crystal & system & theory & Sn-O distance (bond to the leaving group) [Å] & Sn-F distance (new bond) [Å] & angle between the new bond and the bond to the leaving group [degrees] \\
\hline
intermediate in the aqueous cleavage of the Sn-O bond of Sn(OH)3-OZn(OH)(H2O)2 (a cluster model of an oxide of In, Ga, Zn or Sn, such as IGZO or ITO) by HF & 3 further explicit waters, etchant at 1 mol/L, a path on which the metal first binds the new group; at this point: with the bond whole and a new group other than water on the metal & B3LYP-D4/C-PCM & 2.124 & 2.047 & 87 \\